DFT results

Ba2AgAuAs2 (space group P-6m2) was studied in r²SCAN+rVV10, where its mean Bader basin volume (Ba) equals 26.4 Å³, its mean Bader basin volume (Ag) equals 24.0 Å³, its mean Bader basin volume (Au) equals 27.6 Å³ and its mean Bader basin volume (As) equals 29.2 Å³. V5Cr4Al (space group P4/mmm) was studied in r2SCAN, where its mean Bader basin volume (V) equals 12.0 Å³, its mean Bader basin volume (Cr) equals 14.1 Å³ and its mean Bader basin volume (Al) equals 15.0 Å³. tetragonal Ti2FeCo (space group P4/mmm, no. 123) was studied in r2SCAN, where its mean Bader basin volume (Ti) equals 9.9 Å³, its mean Bader basin volume (Fe) equals 16.6 Å³ and its mean Bader basin volume (Co) equals 16.7 Å³. Within r²SCAN+rVV10, La6PtAs2S3 (space group C2/m) is found to have a mean Bader basin volume (La) of 22.6 Å³, a mean Bader basin volume (Pt) of 34.5 Å³, a mean Bader basin volume (As) of 33.6 Å³ and a mean Bader basin volume (S) of 29.3 Å³. rhombohedral TaCo (space group R-3m, no. 166) was studied in r2SCAN, where its mean Bader basin volume (Ta) equals 15.1 Å³ and its mean Bader basin volume (Co) equals 12.8 Å³. Ca4Sb3 (space group Pbam) was studied in r²SCAN+rVV10, where its mean Bader basin volume (Ca) equals 15.6 Å³ and its mean Bader basin volume (Sb) equals 50.1 Å³. monoclinic YInTe2 (space group P2/m, no. 10) was studied in r²SCAN+rVV10, where its mean Bader basin volume (Y) equals 16.5 Å³, its mean Bader basin volume (In) equals 30.8 Å³ and its mean Bader basin volume (Te) equals 44.9 Å³. Within r2SCAN, orthorhombic Y6RuIn2 (space group Pmm2, no. 25) is found to have a mean Bader basin volume (Y) of 20.5 Å³, a mean Bader basin volume (Ru) of 40.3 Å³ and a mean Bader basin volume (In) of 43.8 Å³. Within r²SCAN+U+rVV10, C4H20MnN2O10S2 (space group P-1) is found to have a mean Bader basin volume (N) of 10.6 Å³, a mean Bader basin volume (H) of 3.4 Å³, a mean Bader basin volume (Mn) of 10.1 Å³, a mean Bader basin volume (C) of 8.1 Å³, a mean Bader basin volume (O) of 16.4 Å³ and a mean Bader basin volume (S) of 13.0 Å³. Within r2SCAN, HoZn3 (space group Pnma) is found to have a mean Bader basin volume (Ho) of 16.9 Å³ and a mean Bader basin volume (Zn) of 18.0 Å³. Within r²SCAN+rVV10, cubic RbAsCl6 (space group F-43m, no. 216) is found to have a mean Bader basin volume (Rb) of 26.1 Å³, a mean Bader basin volume (As) of 9.5 Å³ and a mean Bader basin volume (Cl) of 30.2 Å³. tetragonal Rh4Zn2AlSn (space group P4/mmm, no. 123) was studied in r2SCAN, where its mean Bader basin volume (Rh) equals 17.8 Å³, its mean Bader basin volume (Zn) equals 10.6 Å³, its mean Bader basin volume (Al) equals 5.8 Å³ and its mean Bader basin volume (Sn) equals 14.3 Å³. Within r2SCAN, tetragonal ScCo2NiC (space group P4/mmm, no. 123) is found to have a mean Bader basin volume (Sc) of 10.0 Å³, a mean Bader basin volume (Co) of 12.7 Å³, a mean Bader basin volume (Ni) of 12.8 Å³ and a mean Bader basin volume (C) of 8.9 Å³. Within r2SCAN, orthorhombic Ca5Pd2Au2 (space group Cmce, no. 64) is found to have a mean Bader basin volume (Ca) of 15.0 Å³, a mean Bader basin volume (Pd) of 35.5 Å³ and a mean Bader basin volume (Au) of 41.7 Å³. Within r2SCAN, triclinic Ni2PtSe4 (space group P-1, no. 2) is found to have a mean Bader basin volume (Ni) of 11.8 Å³, a mean Bader basin volume (Pt) of 18.4 Å³ and a mean Bader basin volume (Se) of 21.5 Å³. orthorhombic BaCu2CoSe4 (space group Ama2, no. 40) was studied in r2SCAN, where its mean Bader basin volume (Ba) equals 27.5 Å³, its mean Bader basin volume (Cu) equals 14.4 Å³, its mean Bader basin volume (Co) equals 13.8 Å³ and its mean Bader basin volume (Se) equals 31.2 Å³. cubic Sc2PtAu (space group Fm-3m, no. 225) was studied in r2SCAN, where its mean Bader basin volume (Sc) equals 10.5 Å³, its mean Bader basin volume (Pt) equals 27.3 Å³ and its mean Bader basin volume (Au) equals 25.8 Å³. Ca4Au5Ge3 (space group Cm) was studied in r2SCAN, where its mean Bader basin volume (Ca) equals 13.6 Å³, its mean Bader basin volume (Au) equals 27.3 Å³ and its mean Bader basin volume (Ge) equals 21.9 Å³. AcMnTeO6 (space group Cc) was studied in r²SCAN+U, where its mean Bader basin volume (Mn) equals 8.0 Å³, its mean Bader basin volume (Ac) equals 22.7 Å³, its mean Bader basin volume (Te) equals 8.5 Å³ and its mean Bader basin volume (O) equals 14.8 Å³. Within r²SCAN+rVV10, monoclinic C11H18O4 (space group P2_1, no. 4) is found to have a mean Bader basin volume (C) of 8.1 Å³, a mean Bader basin volume (H) of 6.1 Å³ and a mean Bader basin volume (O) of 15.8 Å³. Within r2SCAN, orthorhombic La2YbPdPt2Sn3 (space group Amm2, no. 38) is found to have a mean Bader basin volume (La) of 21.2 Å³, a mean Bader basin volume (Yb) of 16.4 Å³, a mean Bader basin volume (Pd) of 21.5 Å³, a mean Bader basin volume (Pt) of 27.7 Å³ and a mean Bader basin volume (Sn) of 24.3 Å³. monoclinic La6Ir3Pt (space group P2_1/m, no. 11) was studied in r2SCAN, where its mean Bader basin volume (La) equals 25.4 Å³, its mean Bader basin volume (Ir) equals 34.7 Å³ and its mean Bader basin volume (Pt) equals 35.7 Å³. rhombohedral ordered Rb0.5Li0.5GaBr4 (space group R-3, no. 148) was studied in r²SCAN+rVV10, where its mean Bader basin volume (Rb) equals 30.4 Å³, its mean Bader basin volume (Li) equals 4.0 Å³, its mean Bader basin volume (Ga) equals 12.6 Å³ and its mean Bader basin volume (Br) equals 37.3 Å³. Cu3(P2O7)2 (space group P21/c) was studied in r2SCAN, where its mean Bader basin volume (Cu) equals 9.1 Å³, its mean Bader basin volume (P) equals 2.8 Å³ and its mean Bader basin volume (O) equals 14.9 Å³.